Relaxed structures from a DFT study of an ordered monolayer of the aminosilane C16H37NSi (O-H* + R-SiMe2(NMe2) → O-SiMe2R* + HNMe2, R = dodecyl) on hydroxylated wurtzite ZnO(0001), with 5.6 bridging OH per nm²

They can include metastable forms, forms that only their symmetry keeps from distorting, and reference structures, such as a clean host or a free molecule. Many lattices were held, and may come from another functional. Learned potentials proposed many of the starting structures, and made any amorphous part.

A slab (14 C, 34 H, 18 O, 1 Si and 16 Zn atoms), relaxed in rev-vdW-DF2 with the first 18 atoms held:
83
Lattice="5.587 3.2257 0 0 6.4513 0 0 0 48" pbc="T T F"
H 0.863 1.576 1
H 0.863 4.802 1
O 0.86 1.577 1.964
O 3.672 3.197 1.997
O 0.86 4.803 1.964
O 3.672 6.423 1.997
Zn 1.899 3.19 2.626
Zn 4.475 4.81 2.592
Zn 1.899 6.416 2.626
Zn 4.475 8.036 2.592
O 1.752 3.179 4.559
O 4.606 4.812 4.586
O 1.752 6.405 4.559
O 4.606 8.038 4.586
Zn 3.638 3.2 5.166
Zn 3.638 6.425 5.166
Zn 0.864 1.565 5.272
Zn 0.864 4.791 5.272
O 3.574 3.2 7.162
O 3.587 6.426 7.151
O 0.888 1.577 7.258
O 0.884 4.798 7.258
Zn 4.557 4.812 7.744
Zn 4.555 8.04 7.75
Zn 1.773 3.189 8.026
Zn 1.785 6.411 8.006
O 4.544 4.834 9.69
O 4.531 8.063 9.697
O 1.804 6.407 10.025
O 1.767 3.193 10.096
Zn 3.703 3.227 10.426
Zn 3.718 6.442 10.432
Zn 0.692 1.568 10.67
Zn 0.672 4.819 10.688
O 5.312 3.252 11.794
O 5.147 6.498 11.955
H 5.178 3.354 12.754
H 2.259 6.995 12.934
H 3.022 2.149 13.077
Si 4.663 6.723 13.521
C 2.981 7.591 13.524
H 3.776 4.436 13.769
H 0.648 5.413 14.1
C 4.42 5.071 14.412
H 1.307 3.82 14.526
C 0.384 4.426 14.509
H 5.408 4.567 14.471
H 2.563 7.69 14.54
H 3.364 3.022 15.6
H 0.062 4.571 15.555
H 2.785 5.572 15.75
C 3.789 5.115 15.815
C 3.658 3.709 16.414
H 4.379 5.765 16.49
H 4.653 3.356 16.752
H 2.169 1.531 16.963
H 1.678 4.002 17.225
C 2.639 3.554 17.544
C 2.412 2.083 17.894
H 0.91 6.252 18.269
H 3.358 8.091 18.265
H 2.955 4.119 18.441
H 0.349 2.247 18.529
C 1.301 1.827 18.911
C 1.119 6.791 19.213
H 2.076 6.378 19.588
H 5.256 7.68 19.584
H 1.518 2.373 19.849
H 4.636 3.658 19.84
C 0.011 0.039 20.222
C 5.449 8.228 20.527
H 4 5.899 20.835
H 0.824 4.609 20.911
H 0.208 0.59 21.162
H 3.379 8.32 21.154
C 4.338 7.912 21.529
C 4.183 6.415 21.795
H 5.141 6.014 22.174
H 2.092 6.462 22.415
H 4.541 8.438 22.482
C 3.062 6.082 22.778
H 2.963 4.995 22.925
H 3.249 6.54 23.763

A slab (14 C, 34 H, 18 O, 1 Si and 16 Zn atoms), relaxed in rev-vdW-DF2 with the first 18 atoms held:
83
Lattice="5.587 0 0 0 6.4513 0 0 0 48" pbc="T T F"
H 0.863 1.576 1
H 0.863 4.802 1
O 0.86 1.577 1.964
O 3.672 3.197 1.997
O 0.86 4.803 1.964
O 3.672 6.423 1.997
Zn 4.475 1.585 2.592
Zn 1.899 3.19 2.626
Zn 4.475 4.81 2.592
Zn 1.899 6.416 2.626
O 4.606 1.587 4.586
O 1.752 3.179 4.559
O 4.606 4.812 4.586
O 1.752 6.405 4.559
Zn 3.638 3.2 5.166
Zn 3.638 6.425 5.166
Zn 0.864 1.565 5.272
Zn 0.864 4.791 5.272
O 3.575 3.195 7.165
O 3.605 6.416 7.151
O 0.894 1.589 7.253
O 0.894 4.8 7.261
Zn 4.565 1.586 7.743
Zn 4.564 4.798 7.755
Zn 1.778 3.191 8.041
Zn 1.796 6.425 7.987
O 4.562 1.591 9.688
O 4.561 4.783 9.708
O 1.839 0.002 9.998
O 1.762 3.206 10.113
Zn 3.746 6.42 10.394
Zn 3.713 3.182 10.453
Zn 0.729 4.862 10.648
Zn 0.685 1.587 10.713
O 5.398 6.404 11.778
O 5.033 3.097 12.035
H 3.148 5.318 12.723
H 5.298 6.41 12.748
H 1.944 3.995 12.825
H 2.696 1.182 13.009
C 2.829 4.444 13.313
Si 4.206 3.155 13.464
C 3.308 1.545 13.855
H 3.976 0.73 14.172
H 2.5 4.823 14.294
H 0.289 5.556 14.448
H 2.617 1.731 14.697
H 0.691 3.056 14.818
C 5.291 3.531 14.975
C 5.477 5.01 15.327
H 4.493 5.467 15.551
H 1.167 0.842 15.832
H 4.845 3.004 15.843
H 1.825 4.83 16.278
C 0.835 5.274 16.501
C 1.005 0.313 16.79
H 2.578 2.618 16.988
H 0.059 0.723 17.197
H 3.091 0.192 17.332
H 0.47 4.747 17.402
C 2.159 0.633 17.738
C 2.369 2.13 17.96
H 3.945 4.435 18.214
H 1.426 2.583 18.324
H 4.44 1.998 18.57
H 1.992 0.135 18.713
C 3.497 2.445 18.94
C 3.707 3.939 19.176
H 2.757 4.392 19.519
H 5.268 6.227 19.487
H 0.168 3.772 19.849
H 3.289 1.949 19.908
C 4.809 4.234 20.193
C 5.043 5.722 20.445
H 1.045 1.56 20.749
H 4.109 6.185 20.818
H 4.561 3.735 21.15
H 1.519 5.531 21.058
C 0.588 5.992 21.438
C 0.817 1.03 21.69
H 5.506 1.502 22.121
H 1.655 1.204 22.384
H 0.365 5.481 22.392

A slab (4 H, 18 O and 16 Zn atoms), relaxed in rev-vdW-DF2 with the first 18 atoms held:
38
Lattice="5.587 0 0 0 6.4513 0 0 0 48" pbc="T T F"
H 0.863 1.576 1
H 0.863 4.802 1
O 0.86 1.577 1.964
O 3.672 3.197 1.997
O 0.86 4.803 1.964
O 3.672 6.423 1.997
Zn 4.475 1.585 2.592
Zn 1.899 3.19 2.626
Zn 4.475 4.81 2.592
Zn 1.899 6.416 2.626
O 4.606 1.587 4.586
O 1.752 3.179 4.559
O 4.606 4.812 4.586
O 1.752 6.405 4.559
Zn 3.638 3.2 5.166
Zn 3.638 6.425 5.166
Zn 0.864 1.565 5.272
Zn 0.864 4.791 5.272
O 3.584 3.192 7.155
O 3.583 6.417 7.155
O 0.889 1.575 7.259
O 0.891 4.799 7.259
Zn 4.558 1.578 7.745
Zn 4.559 4.804 7.743
Zn 1.782 3.186 8.019
Zn 1.782 6.414 8.019
O 4.54 1.582 9.694
O 4.541 4.81 9.692
O 1.792 3.19 10.057
O 1.789 6.417 10.056
Zn 3.712 3.196 10.427
Zn 3.708 6.422 10.429
Zn 0.679 1.582 10.693
Zn 0.681 4.804 10.687
O 5.271 3.2 11.839
O 5.268 6.426 11.84
H 5.137 3.206 12.804
H 5.136 6.429 12.805

A slab (14 C, 34 H, 18 O, 1 Si and 16 Zn atoms), relaxed in rev-vdW-DF2 with the first 18 atoms held:
83
Lattice="5.587 3.2257 0 0 6.4513 0 0 0 48" pbc="T T F"
H 0.863 1.576 1
H 0.863 4.802 1
O 0.86 1.577 1.964
O 3.672 3.197 1.997
O 0.86 4.803 1.964
O 3.672 6.423 1.997
Zn 1.899 3.19 2.626
Zn 4.475 4.81 2.592
Zn 1.899 6.416 2.626
Zn 4.475 8.036 2.592
O 1.752 3.179 4.559
O 4.606 4.812 4.586
O 1.752 6.405 4.559
O 4.606 8.038 4.586
Zn 3.638 3.2 5.166
Zn 3.638 6.425 5.166
Zn 0.864 1.565 5.272
Zn 0.864 4.791 5.272
O 3.59 3.2 7.15
O 3.575 6.426 7.161
O 0.889 1.577 7.258
O 0.888 4.808 7.259
Zn 4.558 4.813 7.746
Zn 4.557 8.037 7.748
Zn 1.788 3.191 8.006
Zn 1.775 6.419 8.027
O 4.543 4.831 9.692
O 4.537 8.051 9.696
O 1.808 3.201 10.024
O 1.77 6.429 10.101
Zn 3.72 3.218 10.433
Zn 3.706 6.438 10.428
Zn 0.678 1.604 10.695
Zn 0.689 4.803 10.666
O 5.319 6.46 11.791
O 5.145 3.251 11.955
H 5.193 6.405 12.756
H 2.266 2.79 12.936
H 3.018 7.632 13.102
C 2.981 2.196 13.536
Si 4.668 3.052 13.527
H 3.778 5.334 13.755
H 0.598 4.332 14.164
C 4.433 4.714 14.402
H 5.418 5.223 14.44
C 0.389 5.353 14.518
H 1.335 5.921 14.459
H 2.559 2.113 14.552
H 3.253 6.744 15.534
H 0.108 5.287 15.584
H 2.833 4.198 15.783
C 3.82 4.696 15.814
C 3.642 6.119 16.357
H 4.446 4.098 16.505
H 4.633 6.545 16.608
H 2.02 1.768 16.894
H 1.747 5.746 17.33
C 2.695 6.276 17.547
C 2.393 7.751 17.828
H 3.335 8.281 18.072
H 0.764 3.496 18.222
H 3.115 5.794 18.45
H 0.42 1.042 18.681
C 1.371 1.549 18.936
C 1.111 3.037 19.169
H 2.068 3.54 19.412
H 5.15 8.522 19.556
H 1.72 1.082 19.878
H 4.715 6.08 20.019
C 0.095 3.33 20.272
C 5.466 8.049 20.506
H 3.903 3.852 20.802
H 0.847 5.295 20.769
H 0.427 2.855 21.215
H 3.476 7.881 21.342
C 4.439 8.369 21.591
C 4.212 3.42 21.772
H 5.176 3.901 22.021
H 2.2 3.305 22.605
H 4.766 7.926 22.552
C 3.175 3.763 22.839
H 3.023 4.851 22.922
H 3.487 3.391 23.829

A slab (28 C, 70 H, 45 O, 2 Si and 40 Zn atoms), relaxed in rev-vdW-DF2 with the first 45 atoms held:
185
Lattice="-5.587 9.677 0 -5.587 -6.4513 0 0 0 48" pbc="T T F"
H -4.724 -4.875 1
H -4.724 -1.65 1
H -4.724 1.576 1
H -4.724 4.802 1
H -4.724 8.027 1
O -4.727 -4.874 1.964
O -4.727 -1.648 1.964
O -7.502 -0.029 1.997
O -1.915 -0.028 1.997
O -4.727 1.577 1.964
O -7.502 3.197 1.997
O -1.915 3.197 1.997
O -4.727 4.803 1.964
O -7.502 6.423 1.997
O -4.727 8.029 1.964
Zn -3.689 -3.261 2.626
Zn -6.699 -1.641 2.592
Zn -9.276 -0.035 2.626
Zn -3.689 -0.035 2.626
Zn -6.699 1.585 2.592
Zn -1.112 1.585 2.592
Zn -9.276 3.19 2.626
Zn -3.689 3.19 2.626
Zn -6.699 4.81 2.592
Zn -6.699 8.036 2.592
O -3.836 -3.272 4.559
O -6.568 -1.639 4.586
O -3.836 -0.047 4.559
O -6.568 1.587 4.586
O -0.981 1.587 4.586
O -9.423 3.179 4.559
O -3.836 3.179 4.559
O -6.568 4.812 4.586
O -3.836 6.405 4.559
O -6.568 8.038 4.586
Zn -7.536 -0.026 5.166
Zn -1.949 -0.026 5.166
Zn -7.536 3.2 5.166
Zn -1.949 3.2 5.166
Zn -7.536 6.425 5.166
Zn -4.723 -4.886 5.272
Zn -4.723 -1.661 5.272
Zn -4.723 1.565 5.272
Zn -4.723 4.791 5.272
Zn -4.723 8.016 5.272
O -7.606 -0.036 7.165
O -2.005 -0.039 7.156
O -7.582 3.188 7.156
O -1.996 3.191 7.15
O -7.592 6.421 7.153
O -4.699 -4.875 7.251
O -4.706 -1.648 7.258
O -4.704 1.569 7.261
O -4.696 4.809 7.261
O -4.697 8.02 7.263
Zn -1.028 1.576 7.744
Zn -6.617 4.809 7.741
Zn -6.621 -1.645 7.755
Zn -6.622 1.569 7.753
Zn -6.615 8.029 7.755
Zn -3.808 -3.262 8.013
Zn -3.803 -0.044 8.015
Zn -9.391 3.191 8.002
Zn -3.8 3.189 7.994
Zn -3.814 6.416 8.046
O -6.649 -1.647 9.702
O -6.643 1.551 9.708
O -1.047 1.563 9.686
O -6.624 4.812 9.687
O -6.623 8.024 9.703
O -3.796 -3.255 10.037
O -9.364 3.195 10.025
O -3.783 3.185 10.02
O -3.796 -0.044 10.066
O -3.824 6.419 10.133
Zn -1.87 -0.042 10.436
Zn -7.456 3.193 10.406
Zn -1.876 3.173 10.435
Zn -7.464 6.417 10.436
Zn -7.465 -0.05 10.47
Zn -4.885 1.572 10.631
Zn -4.895 -4.877 10.68
Zn -4.915 -1.659 10.689
Zn -4.906 4.785 10.681
Zn -4.901 8.053 10.701
O -5.906 -3.294 11.809
O -0.254 -0.049 11.81
O -5.863 3.192 11.781
O -5.921 -0.097 11.926
O -6.096 6.398 12.002
H -5.98 3.234 12.747
H -3.534 -3.675 12.844
H -6.042 -3.288 12.773
H -0.34 -0.051 12.78
H -8.367 4.388 12.922
C -8.411 5.376 13.415
H -4.306 1.918 13.482
H -7.673 2.004 13.539
Si -6.714 6.199 13.519
Si -6.004 0.107 13.565
H -8.468 0.417 13.561
H -1.813 -1.101 13.76
C -7.621 0.993 13.979
H -3.609 0.425 14.11
H -5.06 -2.093 14.249
C -4.501 1.08 14.181
H -6.858 -2.157 14.307
H -10.425 1.954 14.331
H -5.551 4.096 14.362
H -8.842 5.227 14.418
C -6.947 7.835 14.449
C -5.973 -1.526 14.504
C -5.591 5.164 14.626
H -4.555 5.544 14.61
H -6.036 -5.615 14.867
H -7.793 1.088 15.065
H -3.363 3.307 15.105
C -5.657 8.39 15.077
H -2.114 -1.999 15.246
H -5.947 -1.34 15.591
C -4.622 1.644 15.608
C -0.218 0.111 15.676
H -5.586 2.18 15.715
H -5.944 5.219 15.671
H -9.254 3.663 15.804
H -4.885 -3.788 15.93
H -5.313 7.697 15.871
H -2.535 2.067 16.047
C -3.493 2.615 15.96
H -4.659 0.819 16.347
H -8.374 -1.275 16.367
H -1.095 0.131 16.35
C -10.152 3.817 16.434
C -4.669 -4.388 16.834
H -3.76 -1.764 16.93
H -8.132 5.712 16.871
C -3.742 3.451 17.217
H -4.774 3.848 17.185
H -10 3.187 17.333
C -2.766 4.622 17.325
H -7.318 -2.213 17.426
H -7.84 0.871 17.421
H -5.548 -4.251 17.494
C -3.43 -3.82 17.524
C -3.573 -2.334 17.862
H -2.675 0.318 18
H -7.043 7.79 17.955
H -3.688 2.815 18.121
C -7.728 0.377 18.407
H -7.213 3.113 18.435
H -8.808 5.285 18.448
H -4.113 5.939 18.386
H -4.474 -2.19 18.491
C -8.645 -0.845 18.455
H -6.672 0.047 18.46
C -2.36 -1.746 18.582
C -2.51 -0.264 18.928
H -0.389 0.138 19.078
H -1.59 2.355 19.062
H -6.013 2.266 19.416
C -7.064 2.615 19.414
H -2.959 5.102 19.436
H -2.178 -2.316 19.511
H -3.423 -0.123 19.54
C -7.99 1.403 19.507
H -9.046 1.737 19.458
H -6.427 5.319 19.469
C -1.305 0.304 19.678
C -1.431 1.794 20.001
H -4.883 -4.23 20.13
H -5.251 4.428 20.434
C -6.287 4.813 20.442
H -7.867 0.922 20.497
C -7.255 3.633 20.536
H -8.298 4.007 20.525
H -1.158 -0.264 20.617
H -2.341 1.96 20.61
C -5.798 -4.097 20.731
H -5.907 -3.02 20.94
H -7.124 3.131 21.514
H -5.765 6.675 21.463
C -6.45 5.821 21.577
H -7.478 6.217 21.613
H -5.639 -4.613 21.692
H -6.244 5.353 22.553

A slab (28 C, 70 H, 45 O, 2 Si and 40 Zn atoms), relaxed in rev-vdW-DF2 with the first 45 atoms held:
185
Lattice="5.587 0 0 0 16.1283 0 0 0 48" pbc="T T F"
H 0.863 1.576 1
H 0.863 4.802 1
H 0.863 8.027 1
H 0.863 11.253 1
H 0.863 14.479 1
O 0.86 1.577 1.964
O 3.672 3.197 1.997
O 0.86 4.803 1.964
O 3.672 6.423 1.997
O 0.86 8.029 1.964
O 3.672 9.649 1.997
O 0.86 11.254 1.964
O 3.672 12.874 1.997
O 0.86 14.48 1.964
O 3.672 16.1 1.997
Zn 4.475 1.585 2.592
Zn 1.899 3.19 2.626
Zn 4.475 4.81 2.592
Zn 1.899 6.416 2.626
Zn 4.475 8.036 2.592
Zn 1.899 9.642 2.626
Zn 4.475 11.262 2.592
Zn 1.899 12.867 2.626
Zn 4.475 14.487 2.592
Zn 1.899 16.093 2.626
O 4.606 1.587 4.586
O 1.752 3.179 4.559
O 4.606 4.812 4.586
O 1.752 6.405 4.559
O 4.606 8.038 4.586
O 1.752 9.63 4.559
O 4.606 11.264 4.586
O 1.752 12.856 4.559
O 4.606 14.489 4.586
O 1.752 16.082 4.559
Zn 3.638 3.2 5.166
Zn 3.638 6.425 5.166
Zn 3.638 9.651 5.166
Zn 3.638 12.877 5.166
Zn 3.638 16.102 5.166
Zn 0.864 1.565 5.272
Zn 0.864 4.791 5.272
Zn 0.864 8.016 5.272
Zn 0.864 11.242 5.272
Zn 0.864 14.467 5.272
O 3.566 3.2 7.168
O 3.605 6.418 7.169
O 0.885 7.996 7.232
O 3.638 9.647 7.171
O 0.884 11.299 7.234
O 3.589 12.871 7.163
O 3.587 16.101 7.151
O 0.886 1.584 7.262
O 0.89 4.803 7.273
O 0.896 14.48 7.255
Zn 4.566 14.493 7.748
Zn 4.554 1.586 7.753
Zn 4.561 4.791 7.778
Zn 4.583 8.008 7.78
Zn 4.58 11.295 7.777
Zn 1.756 9.649 7.86
Zn 1.804 6.414 8.023
Zn 1.796 12.884 8.045
Zn 1.784 16.096 8.019
Zn 1.769 3.184 8.052
O 4.525 1.596 9.695
O 4.541 4.789 9.734
O 4.559 14.48 9.686
O 4.607 8.052 9.77
O 1.762 9.657 9.827
O 4.594 11.255 9.761
O 1.847 6.477 10.045
O 1.806 16.098 10.039
O 1.726 3.209 10.139
Zn 3.631 9.654 10.085
O 1.823 12.852 10.074
Zn 3.723 16.089 10.419
Zn 3.685 3.182 10.486
Zn 3.752 6.423 10.486
Zn 3.732 12.888 10.493
Zn 0.646 1.567 10.727
Zn 0.716 4.883 10.659
Zn 0.771 8.106 10.742
Zn 0.753 11.229 10.74
Zn 0.704 14.479 10.705
O 5.353 6.382 11.835
O 5.275 12.925 11.842
O 5.334 16.095 11.809
O 4.945 3.042 12.092
O 0.473 9.68 12.108
H 3.417 8.489 12.722
H 5.194 0.029 12.772
H 5.229 6.312 12.8
H 5.092 13.007 12.796
H 1.885 4.006 12.918
H 3.149 5.278 12.907
H 2.664 1.047 13.035
H 3.209 11.229 13.055
H 1.711 12.151 13.238
H 2.153 7.331 13.254
C 2.786 4.381 13.437
Si 4.131 3.059 13.527
C 2.628 8.303 13.475
Si 1.349 9.693 13.508
C 2.298 11.325 13.684
C 3.24 1.425 13.9
H 3.924 0.622 14.229
H 2.476 4.702 14.443
H 3.141 8.206 14.447
H 0.389 5.37 14.492
H 4.631 12.471 14.492
H 3.36 13.711 14.553
H 2.525 1.581 14.728
H 0.581 2.852 14.923
C 5.217 3.407 15.044
H 5.336 8.476 14.987
C 0.25 9.457 15.011
H 5.059 10.234 15.062
C 2.723 11.722 15.111
C 3.772 12.834 15.093
C 5.522 4.876 15.374
H 0.489 14.123 15.505
H 4.582 5.424 15.581
H 3.128 10.849 15.658
H 1.837 12.051 15.689
H 1.885 6.78 15.765
H 4.711 2.94 15.913
H 0.847 9.507 15.937
H 4.817 15.306 15.885
C 5.337 14.412 16.282
H 1.743 4.35 16.445
C 4.324 13.277 16.446
H 2.167 15.684 16.498
C 0.889 5.047 16.566
C 1.42 6.469 16.72
H 0.575 7.165 16.882
H 3.604 8.17 16.857
H 4.806 12.414 16.947
H 0.919 0.709 16.98
H 3.498 13.602 17.109
C 1.48 15.947 17.327
H 3.925 1.106 17.473
H 0.377 4.733 17.492
C 0.505 14.792 17.553
H 3.229 5.868 17.748
C 2.442 6.643 17.845
C 3.099 8.024 17.832
H 5.354 9.622 17.84
H 2.316 8.806 17.886
H 1.058 13.909 17.928
H 2.679 2.243 18.005
C 3.257 1.352 18.323
H 0.133 2.59 18.413
H 5.372 15.063 18.35
C 2.301 0.185 18.562
H 1.58 11.106 18.724
H 1.957 6.465 18.825
C 4.842 9.592 18.82
H 4.098 10.412 18.793
H 4.487 3.743 18.932
H 4.859 7.432 18.948
H 2.881 15.429 18.891
C 4.114 8.253 18.953
C 5.071 2.864 19.266
H 1.62 0.431 19.399
C 4.107 1.712 19.542
H 0.363 12.011 19.635
H 3.422 12.675 19.584
C 1.065 11.157 19.705
H 4.681 0.822 19.866
H 3.605 8.197 19.935
C 0.274 9.866 19.924
H 0.979 9.014 19.991
H 1.045 4.067 20.214
H 3.447 1.977 20.39
C 0.348 3.25 20.464
H 2.233 13.6 20.528
C 2.894 12.719 20.552
H 0.95 2.394 20.812
C 2.095 11.439 20.799
H 5.346 9.912 20.904
H 2.785 10.577 20.876
H 5.315 3.586 21.311
H 3.649 12.886 21.337
H 1.58 11.504 21.775

A slab (10 H, 45 O and 40 Zn atoms), relaxed in rev-vdW-DF2 with the first 45 atoms held:
95
Lattice="5.587 0 0 0 16.1283 0 0 0 48" pbc="T T F"
H 0.863 1.576 1
H 0.863 4.802 1
H 0.863 8.027 1
H 0.863 11.253 1
H 0.863 14.479 1
O 0.86 1.577 1.964
O 3.672 3.197 1.997
O 0.86 4.803 1.964
O 3.672 6.423 1.997
O 0.86 8.029 1.964
O 3.672 9.649 1.997
O 0.86 11.254 1.964
O 3.672 12.874 1.997
O 0.86 14.48 1.964
O 3.672 16.1 1.997
Zn 4.475 1.585 2.592
Zn 1.899 3.19 2.626
Zn 4.475 4.81 2.592
Zn 1.899 6.416 2.626
Zn 4.475 8.036 2.592
Zn 1.899 9.642 2.626
Zn 4.475 11.262 2.592
Zn 1.899 12.867 2.626
Zn 4.475 14.487 2.592
Zn 1.899 16.093 2.626
O 4.606 1.587 4.586
O 1.752 3.179 4.559
O 4.606 4.812 4.586
O 1.752 6.405 4.559
O 4.606 8.038 4.586
O 1.752 9.63 4.559
O 4.606 11.264 4.586
O 1.752 12.856 4.559
O 4.606 14.489 4.586
O 1.752 16.082 4.559
Zn 3.638 3.2 5.166
Zn 3.638 6.425 5.166
Zn 3.638 9.651 5.166
Zn 3.638 12.877 5.166
Zn 3.638 16.102 5.166
Zn 0.864 1.565 5.272
Zn 0.864 4.791 5.272
Zn 0.864 8.016 5.272
Zn 0.864 11.242 5.272
Zn 0.864 14.468 5.272
O 3.585 3.193 7.156
O 3.586 6.42 7.155
O 3.585 9.645 7.155
O 3.586 12.871 7.155
O 3.585 16.096 7.155
O 0.889 1.575 7.257
O 0.89 4.801 7.256
O 0.89 8.027 7.257
O 0.89 11.252 7.257
O 0.89 14.478 7.257
Zn 4.56 1.58 7.749
Zn 4.56 4.807 7.748
Zn 4.561 8.033 7.748
Zn 4.56 11.258 7.749
Zn 4.56 14.484 7.748
Zn 1.782 3.188 8.017
Zn 1.783 6.413 8.017
Zn 1.784 9.639 8.019
Zn 1.784 12.865 8.017
Zn 1.783 16.091 8.018
O 4.543 1.581 9.696
O 4.546 4.808 9.695
O 4.544 8.035 9.695
O 4.542 11.26 9.696
O 4.541 14.486 9.695
O 1.796 3.192 10.052
O 1.795 6.417 10.051
O 1.794 9.642 10.055
O 1.793 12.869 10.053
O 1.793 16.095 10.055
Zn 3.715 3.195 10.427
Zn 3.715 6.421 10.427
Zn 3.713 9.647 10.434
Zn 3.712 12.872 10.433
Zn 3.711 16.097 10.432
Zn 0.685 1.581 10.692
Zn 0.688 4.806 10.691
Zn 0.685 8.03 10.692
Zn 0.686 11.256 10.687
Zn 0.683 14.482 10.69
O 5.283 3.198 11.84
O 5.283 6.425 11.84
O 5.273 9.65 11.842
O 5.275 12.878 11.841
O 5.274 16.101 11.843
H 5.15 3.2 12.805
H 5.151 6.434 12.805
H 5.137 9.659 12.807
H 5.14 12.888 12.806
H 5.14 16.104 12.808

A slab (28 C, 70 H, 45 O, 2 Si and 40 Zn atoms), relaxed in rev-vdW-DF2 with the first 45 atoms held:
185
Lattice="-5.587 12.9026 0 -5.587 -3.2257 0 0 0 48" pbc="T T F"
H -4.724 -1.65 1
H -4.724 1.576 1
H -4.724 4.802 1
H -10.311 8.027 1
H -4.724 8.027 1
O -4.727 -1.648 1.964
O -1.915 -0.029 1.997
O -4.727 1.577 1.964
O -7.502 3.197 1.997
O -1.915 3.197 1.997
O -4.727 4.803 1.964
O -7.502 6.423 1.997
O -10.314 8.029 1.964
O -4.727 8.029 1.964
O -7.502 9.649 1.997
Zn -3.688 -0.035 2.626
Zn -6.699 1.585 2.592
Zn -1.112 1.585 2.592
Zn -3.688 3.19 2.626
Zn -6.699 4.81 2.592
Zn -9.275 6.416 2.626
Zn -3.688 6.416 2.626
Zn -6.699 8.036 2.592
Zn -9.275 9.642 2.626
Zn -6.699 11.262 2.592
O -3.836 -0.047 4.559
O -6.568 1.587 4.586
O -0.981 1.587 4.586
O -3.836 3.179 4.559
O -6.568 4.812 4.586
O -9.422 6.405 4.559
O -3.836 6.405 4.559
O -6.568 8.038 4.586
O -9.422 9.63 4.559
O -6.568 11.264 4.586
Zn -1.949 -0.026 5.166
Zn -7.536 3.2 5.166
Zn -1.949 3.2 5.166
Zn -7.536 6.425 5.166
Zn -7.536 9.651 5.166
Zn -4.723 -1.661 5.272
Zn -4.723 1.565 5.272
Zn -4.723 4.791 5.272
Zn -10.31 8.016 5.272
Zn -4.723 8.016 5.272
O -2 -0.031 7.154
O -7.584 3.192 7.155
O -2.013 3.193 7.166
O -7.594 6.414 7.152
O -7.602 9.647 7.151
O -4.705 -1.643 7.26
O -4.704 1.583 7.262
O -4.695 4.801 7.258
O -10.289 8.033 7.26
O -4.703 8.032 7.251
Zn -6.612 4.807 7.747
Zn -6.623 8.033 7.734
Zn -6.622 11.254 7.747
Zn -6.621 1.577 7.759
Zn -1.034 1.582 7.756
Zn -3.803 -0.029 8.01
Zn -3.816 3.192 8.035
Zn -9.396 6.416 8.01
Zn -3.804 6.422 8.008
Zn -9.398 9.647 8.018
O -6.635 1.571 9.712
O -1.05 1.578 9.708
O -6.62 4.81 9.695
O -6.647 8.035 9.671
O -6.651 11.238 9.693
O -3.78 -0.016 10.036
O -3.781 6.435 10.026
O -3.819 3.2 10.104
O -9.385 6.432 10.051
O -9.407 9.659 10.07
Zn -1.866 -0.043 10.434
Zn -7.449 3.201 10.415
Zn -1.887 3.187 10.445
Zn -7.465 6.424 10.419
Zn -7.486 9.627 10.444
Zn -4.893 -1.621 10.668
Zn -4.908 1.578 10.707
Zn -4.9 4.833 10.7
Zn -4.911 8.039 10.671
Zn -4.92 11.255 10.664
O -5.858 -0.046 11.813
O -5.871 6.436 11.788
O -5.938 9.598 11.824
O -0.372 -0.108 11.913
O -5.994 3.197 11.973
H -5.965 -0.106 12.78
H -3.441 6.152 12.81
H -6.008 6.402 12.752
H -6.038 9.511 12.79
H -2.728 4.525 12.974
H -3.13 -0.376 13.347
H -8.087 10.857 13.307
C -2.751 5.537 13.416
H -9.815 7.903 13.417
Si -0.642 -0.349 13.526
Si -6.63 3.107 13.497
H -7.651 5.398 13.692
C -2.373 -1.056 13.782
H -1.427 1.927 14.153
H -5.226 -1.411 14.311
C -6.922 4.804 14.27
C -10.482 8.181 14.26
H -5.285 1.164 14.368
H -3.623 3.035 14.414
H -5.992 5.387 14.387
H -3.192 5.449 14.424
C -0.59 1.278 14.464
H -7.796 7.933 14.586
H -5.348 10.45 14.596
C -5.576 2.159 14.755
H -2.604 -1.163 14.857
H -9.352 9.801 15.189
C -4.328 2.897 15.254
H -7.339 4.677 15.284
C -9.611 8.748 15.396
H -0.695 1.099 15.546
H -6.247 1.959 15.616
H -4.603 3.919 15.584
H -5.566 7.797 15.621
C -8.315 7.956 15.567
H -8.553 6.9 15.8
H -1.718 3.167 16.009
H -3.3 1.182 16.074
H -10.18 8.758 16.347
C -3.602 2.197 16.402
H -7.161 9.581 16.42
H -3.276 7.503 16.639
C -6.022 7.75 16.632
C -7.351 8.506 16.616
H -6.214 6.676 16.824
C -2.362 2.954 16.879
H -5.239 -0.417 17.115
H -4.302 2.045 17.244
H -2.651 3.945 17.282
H -4.813 9.346 17.453
H -1.488 1.119 17.6
H -7.818 8.457 17.62
H -6.466 4.158 17.655
C -3.703 7.499 17.661
C -5.019 8.276 17.655
C -1.55 2.178 17.918
H -3.903 6.436 17.901
H -2.968 -1.026 18.008
C -5.715 -0.52 18.109
H -8.091 5.907 18.413
H -5.742 0.5 18.54
H -4.926 -2.468 18.591
C -8.269 4.839 18.647
H -4.173 4.022 18.689
C -6.929 4.104 18.661
H -5.471 8.239 18.665
H -2.085 2.162 18.887
H -7.097 3.027 18.86
H -6.235 11.23 18.913
C -4.854 -1.434 18.98
C -3.382 -1.031 19.037
H -3.292 0.009 19.405
H -5.81 5.751 19.505
H -8.251 9.903 19.566
C -4.601 3.97 19.705
C -5.958 4.67 19.698
H -8.702 4.824 19.665
H -9.503 7.459 19.844
H -4.746 2.893 19.919
C -8.13 10.945 19.916
C -6.644 11.298 19.941
H -5.268 -1.468 20.007
H -6.521 12.354 20.247
H -3.444 5.639 20.5
H -5.96 9.348 20.577
H -2.635 4.062 20.663
H -6.418 4.602 20.704
C -3.613 4.568 20.706
C -9.921 7.531 20.863
C -5.821 10.405 20.87
H -8.528 10.967 20.949
H -9.758 8.562 21.215
H -9.336 6.858 21.51
H -3.991 4.484 21.738
H -6.217 10.49 21.898
